With r²SCAN, we obtain for an In atom (neighbours O at 2.03, 2.05, 2.05 and 2.10 Å; nearest metal Zn at 2.95 Å) in amorphous indium zinc oxide with an atomic In:Zn ratio of 1:5 (defect-free, quenched sample 6) (remark: not checked against measurements; a learned potential made the glass) an initial-state In 1s binding-energy shift (relative to its element's mean in the defect-free film) of 0.33 eV.
With r²SCAN, we obtain for an In atom (with a share of the trapped electrons; neighbours O at 2.12, 2.19, 2.26, 2.36 and 2.52 Å; nearest metal In at 3.26 Å; 2.86 Å from the defect) at interstitial H (charge -1; as a hydroxyl; nearest metals In at 2.5 Å, In at 2.7 Å, In at 2.9 Å, In at 2.9 Å and In at 3.1 Å) in amorphous In2O3 (remark: not checked against measurements; a learned potential made the glass; the structure isn't a minimum in HSE06; it may ionize in a larger cell; metals trap two of the electrons, and in HSE06 such forms are almost never as stable as charge +1; without the cell's charged background, about 0.2 eV higher per unit of positive charge; with the core hole its sign may differ) an initial-state In 1s binding-energy shift (relative to its element's mean in the defect-free film) of 0.14 eV and an initial-state In 1s binding-energy shift (relative to the same atom without the defect) of 0.38 eV.
Calculations on an In atom (bonded to 6 O; 3.03 Å from the defect) at interstitial H (charge -1; as a hydroxyl; nearest metals Zn at 2.6 Å, In at 2.6 Å, In at 2.9 Å, In at 2.9 Å and In at 3.0 Å) in amorphous In-Ga-Zn oxide (In:Ga:Zn = 2:1:2) with r²SCAN (remark: not checked against measurements; a learned potential made the glass; it may ionize in a larger cell; metals trap two of the electrons, and in HSE06 such forms are almost never as stable as charge +1; without the cell's charged background, about 0.2 eV higher per unit of positive charge; with the core hole its sign may differ) yield an initial-state In 1s binding-energy shift (relative to its element's mean in the defect-free film) of -0.53 eV and an initial-state In 1s binding-energy shift (relative to the same atom without the defect) of -0.14 eV.
Calculations on an In atom (bonded to 6 O; 2.60 Å from the defect) at an O vacancy holding two H (charge +2; as one H on metal and a hydroxyl; the missing O was bonded to 2 In and 1 Ga; nearest metals Ga at 1.8 Å, In at 2.0 Å, In at 2.3 Å, In at 3.2 Å and In at 3.5 Å) in amorphous oxide with a metal composition of In:Ga:Zn = 10:1:1 with r²SCAN (remark: not checked against measurements; a learned potential made the glass; without the cell's charged background, about 0.2 eV higher per unit of positive charge; with the core hole its sign may differ) yield an initial-state In 1s binding-energy shift (relative to its element's mean in the defect-free film) of -0.22 eV and an initial-state In 1s binding-energy shift (relative to the same atom without the defect) of 0.23 eV.
With r²SCAN, we obtain for an In atom (bonded to 5 O; 3.90 Å from the defect) at an O vacancy holding two H (charge +2; as one H on metal and a hydroxyl; the missing O was bonded to 2 In and 1 Zn; nearest metals Zn at 1.9 Å, In at 2.0 Å, In at 2.0 Å, In at 3.2 Å and Zn at 3.9 Å) in amorphous In-Zn oxide (In:Zn = 1:2) (remark: not checked against measurements; a learned potential made the glass; without the cell's charged background, about 0.2 eV higher per unit of positive charge; with the core hole its sign may differ) an initial-state In 1s binding-energy shift (relative to its element's mean in the defect-free film) of 0.29 eV and an initial-state In 1s binding-energy shift (relative to the same atom without the defect) of 0.08 eV.
With r²SCAN, we obtain for an In atom (bonded to 5 O; 3.57 Å from the defect) at an O vacancy (charge +2; the missing O was bonded to 3 In and 1 Ga; nearest metals Ga at 2.3 Å, In at 2.6 Å, In at 2.6 Å, In at 2.6 Å and Zn at 2.7 Å) in amorphous oxide with a metal composition of In:Ga:Zn = 4:1:1 (remark: not checked against measurements; a learned potential made the glass; without the cell's charged background, about 0.2 eV higher per unit of positive charge; with the core hole its sign may differ) an initial-state In 1s binding-energy shift (relative to its element's mean in the defect-free film) of -0.01 eV and an initial-state In 1s binding-energy shift (relative to the same atom without the defect) of 0.04 eV.
Calculations on an In atom (bonded to 5 O and 1 H; to 6 O without the defect; 2.16 Å from the defect) at an O vacancy with one H 2.0 Å away (charge -1; as H on metal; the missing O was bonded to 3 In; the metals nearest to the vacant site are In at 1.7 Å, In at 1.7 Å, In at 2.2 Å, Ga at 3.6 Å and Ga at 3.6 Å) in amorphous oxide with a metal composition of In:Ga:Zn = 3:1:2 with r²SCAN (remark: not checked against measurements; a learned potential made the glass; metals trap two of the electrons, and in HSE06 such forms are almost never as stable as charge +1; without the cell's charged background, about 0.2 eV higher per unit of positive charge; with the core hole its sign may differ) yield an initial-state In 1s binding-energy shift (relative to its element's mean in the defect-free film) of 0.54 eV and an initial-state In 1s binding-energy shift (relative to the same atom without the defect) of 0.48 eV.
Calculations on an In atom (bonded to 5 O; 2.67 Å from the defect) at an O vacancy holding two H (charge +2; as one H on metal and a hydroxyl; the missing O was bonded to 1 In and 2 Ga; nearest metals Ga at 1.9 Å, Ga at 2.2 Å, In at 2.8 Å, In at 3.4 Å and In at 3.5 Å) in amorphous oxide with a metal composition of In:Ga:Zn = 3:1:1 with r²SCAN (remark: not checked against measurements; a learned potential made the glass; without the cell's charged background, about 0.2 eV higher per unit of positive charge; with the core hole its sign may differ) yield an initial-state In 1s binding-energy shift (relative to its element's mean in the defect-free film) of 0.20 eV and an initial-state In 1s binding-energy shift (relative to the same atom without the defect) of 0.46 eV.
Calculations on an In atom (bonded to 6 O; 3.77 Å from the defect) at an O vacancy (charge +2; the missing O was bonded to 2 In and 1 Ga; nearest metals Ga at 1.9 Å, In at 2.5 Å, In at 2.8 Å, In at 3.2 Å and In at 3.6 Å) in amorphous In-Ga oxide (In:Ga = 2:1) with r²SCAN (remark: not checked against measurements; a learned potential made the glass; includes a lasting rearrangement of the glass; without the cell's charged background, about 0.2 eV higher per unit of positive charge; with the core hole its sign may differ) yield an initial-state In 1s binding-energy shift (relative to its element's mean in the defect-free film) of -0.12 eV and an initial-state In 1s binding-energy shift (relative to the same atom without the defect) of -0.03 eV.
Calculations on an In atom (bonded to 6 O; 2.76 Å from the defect) at interstitial H (charge +1; as a hydroxyl; nearest metals Zn at 2.5 Å, Zn at 2.5 Å, Zn at 2.5 Å, In at 2.7 Å and In at 2.8 Å) in amorphous indium zinc oxide with an atomic In:Zn ratio of 1:1 with r²SCAN (remark: not checked against measurements; a learned potential made the glass; includes a lasting rearrangement of the glass; without the cell's charged background, about 0.2 eV higher per unit of positive charge; with the core hole its sign may differ) yield an initial-state In 1s binding-energy shift (relative to its element's mean in the defect-free film) of -0.12 eV and an initial-state In 1s binding-energy shift (relative to the same atom without the defect) of 0.14 eV.
Calculations on an In atom (with a share of the trapped electrons; neighbours O at 2.08, 2.23, 2.41 and 2.51 Å; nearest metal Ga at 2.69 Å; 1.58 Å from the defect) at an O vacancy holding one H (charge -1; as H on metal; the missing O was bonded to 1 In and 2 Ga; nearest metals Ga at 1.5 Å, In at 1.6 Å, Ga at 2.3 Å, Ga at 3.3 Å and In at 3.4 Å) in amorphous indium gallium oxide with an atomic In:Ga ratio of 1:2 with r²SCAN (remark: not checked against measurements; a learned potential made the glass; metals trap two of the electrons, and in HSE06 such forms are almost never as stable as charge +1; without the cell's charged background, about 0.2 eV higher per unit of positive charge; with the core hole its sign may differ) yield an initial-state In 1s binding-energy shift (relative to its element's mean in the defect-free film) of 0.21 eV and an initial-state In 1s binding-energy shift (relative to the same atom without the defect) of 0.02 eV.
With r²SCAN, we obtain for an In atom (bonded to 6 O; 2.63 Å from the defect) at an O vacancy with one H 3.5 Å away (charge -1; as H on metal; the missing O was bonded to 1 In and 2 Ga; the metals nearest to the vacant site are In at 1.5 Å, Ga at 1.7 Å, In at 2.6 Å, Ga at 2.9 Å and Ga at 3.2 Å) in amorphous In-Ga-Zn oxide (In:Ga:Zn = 1:2:1) (remark: not checked against measurements; a learned potential made the glass; metals trap two of the electrons, and in HSE06 such forms are almost never as stable as charge +1; without the cell's charged background, about 0.2 eV higher per unit of positive charge; with the core hole its sign may differ) an initial-state In 1s binding-energy shift (relative to its element's mean in the defect-free film) of 0.51 eV and an initial-state In 1s binding-energy shift (relative to the same atom without the defect) of 0.16 eV.
Calculations on an In atom (bonded to 5 O; to 6 O without the defect; 2.74 Å from the defect) at an O vacancy (charge +2; the missing O was bonded to 2 In and 2 Zn; nearest metals Zn at 2.4 Å, In at 2.6 Å, Zn at 2.6 Å, In at 2.7 Å and In at 3.3 Å) in amorphous oxide with a metal composition of In:Ga:Zn = 5:1:3 with r²SCAN (remark: not checked against measurements; a learned potential made the glass; includes a lasting rearrangement of the glass; without the cell's charged background, about 0.2 eV higher per unit of positive charge; with the core hole its sign may differ) yield an initial-state In 1s binding-energy shift (relative to its element's mean in the defect-free film) of 0.03 eV and an initial-state In 1s binding-energy shift (relative to the same atom without the defect) of 0.10 eV.
Calculations on an In atom (bonded to 4 O and 1 H; to 5 O without the defect; 1.91 Å from the defect) at an O vacancy holding one H (charge +1; as H on metal; the missing O was bonded to 1 In and 2 Zn; nearest metals Zn at 1.8 Å, In at 2.0 Å, Zn at 2.6 Å, Zn at 3.4 Å and Zn at 3.4 Å) in amorphous oxide with a metal composition of In:Ga:Zn = 2:1:3 with r²SCAN (remark: not checked against measurements; a learned potential made the glass; without the cell's charged background, about 0.2 eV higher per unit of positive charge; with the core hole its sign may differ) yield an initial-state In 1s binding-energy shift (relative to its element's mean in the defect-free film) of 0.47 eV and an initial-state In 1s binding-energy shift (relative to the same atom without the defect) of 0.72 eV.
With r²SCAN, we obtain for an In atom (with a share of the trapped electrons; neighbours O at 2.10, 2.13, 2.26, 2.36 and 2.36 Å; nearest metal Zn at 3.00 Å; 2.18 Å from the defect) at an O vacancy (charge 0; the missing O was bonded to 2 In and 2 Zn; nearest metals Zn at 1.8 Å, In at 2.2 Å, In at 2.2 Å, Zn at 2.4 Å and Zn at 3.1 Å) in amorphous indium zinc oxide with an atomic In:Zn ratio of 1:3 (remark: not checked against measurements; a learned potential made the glass; it may ionize in a larger cell; with the core hole its sign may differ) an initial-state In 1s binding-energy shift (relative to its element's mean in the defect-free film) of 0.61 eV and an initial-state In 1s binding-energy shift (relative to the same atom without the defect) of 0.40 eV.
Calculations on an In atom (bonded to 6 O; 3.77 Å from the defect) (the lower in shift of 2 such) at an O vacancy holding two H (charge 0; as two H on metals; the missing O was bonded to 2 In and 1 Zn; nearest metals Zn at 2.0 Å, In at 2.2 Å, In at 2.5 Å, Zn at 2.7 Å and In at 3.5 Å) in amorphous In-Zn oxide (In:Zn = 5:1) with r²SCAN (remark: not checked against measurements; a learned potential made the glass; includes a lasting rearrangement of the glass; with the core hole its sign may differ) yield an initial-state In 1s binding-energy shift (relative to its element's mean in the defect-free film) of -0.24 eV and an initial-state In 1s binding-energy shift (relative to the same atom without the defect) of -0.06 eV.